4H-SiC in P63mc, Cd on Si's site, 4H polytype, charge 0, spin 1, on the hexagonal site of Si, about Cs symmetry, nucleus: C with 4 Si at 1.88 to 1.89 Å, 2.89 Å from the atom with the most spin, mean of 2 alike; HSE; A(¹³C) principal value (smallest in magnitude): 1.28 MHz; intermediate-magnitude principal value of the ¹³C hyperfine tensor: 1.37 MHz; largest-magnitude principal component of the carbon-13 HFC tensor: 13.8 MHz; core spin-polarisation contribution to the ¹³C Fermi contact term: -4.66 MHz
diamond (carbon), oxygen–vacancy defect pair (O_C–V_C), charge +1, spin 1/2, about Cs symmetry, nucleus: C with 4 C at 1.54 to 1.57 Å, 4.39 Å from the atom with the most spin, mean of 2 alike; HSE (remark: may be spin-contaminated); A(¹³C) principal value (smallest in magnitude): -16.1 MHz; intermediate-magnitude principal value of the ¹³C hyperfine tensor: -16.3 MHz; largest-magnitude principal component of the carbon-13 HFC tensor: -26.3 MHz; core spin-polarisation contribution to the ¹³C Fermi contact term: 3.45 MHz